Within HSE06, orthorhombic ordered Ta0.5Nb0.5P (space group Imm2, #44) (+3% strain applied along the [010] axis) is found to have a theoretical band-gap energy of 0.00 eV.

hexagonal CuPb4P3 (space group P-6m2, #187) (at 1 GPa) was studied in PBE, where its theoretical band-gap energy equals 0.00 eV.

monoclinic Li4SnCO6 (space group C2, #5) (at 16 GPa) was studied in PBEsol, where its theoretical band-gap energy equals 3.69 eV.

Within rVV10, rhombohedral Nb2Si4C5 (space group R-3m, #166) is found to have a theoretical band-gap energy of 0.00 eV.

ScInN2 (space group P4/mmm) was studied in PBE, where its theoretical band-gap energy equals 0.74 eV.

Within LDA, tetragonal ordered Ge0.5Sn0.5O (space group P4/nmm, #129) is found to have a theoretical band-gap energy of 0.82 eV.

Experimentally, unstrained Si3N4 (amorphous) has a band gap of 5.0 eV (approximate value). β-Si3N4 (space group P63/m) (+2% biaxial strain in the (0001) plane) was studied in HSE06@PBE, where its theoretical band-gap energy equals 5.74 eV.

Within HSE06@PBE, rhombohedral SrSnO2 (space group R3m, #160) is found to have a theoretical band-gap energy of 2.62 eV.

Within HSE06, tetragonal ordered Hf0.75Ti0.25O2 (space group I-42m, #121) is found to have a theoretical band-gap energy of 5.07 eV.

Within HSEsol, tetragonal La2FeGaO6 (space group P4/mmm, #123) is found to have a theoretical band-gap energy of 0.00 eV.

Measurements on HfO2 (phase not stated) find a band gap of 5.68 eV. Within LAK, ferroelectric orthorhombic hafnium dioxide is found to have a theoretical band-gap energy of 5.11 eV.

Experimentally, InN (P63mc) has a band gap of 0.7 eV (300 K, direct). rocksalt indium(III) nitride (space group Fm-3m, #225) was studied in r²SCAN, where its theoretical band-gap energy equals 0.42 eV.

rhombohedral ordered Sn0.25Si0.75O2 (space group R3m, #160) (at 2.5 GPa) was studied in HSE06@PBE, where its theoretical band-gap energy equals 5.28 eV.

elpasolite K2LiScF6 (space group Fm-3m) (at 6 GPa) was studied in LDA, where its theoretical band-gap energy equals 7.26 eV.

Within HSE06@PBE, trigonal ordered Mg0.25Cd0.25Zn0.5O (space group P3m1, #156) is found to have a theoretical band-gap energy of 1.91 eV.

hexagonal AuCdSn2 (space group P-6m2, #187) (-1.2% strain applied along the [11-20] axis) was studied in PBE, where its theoretical band-gap energy equals 0.00 eV.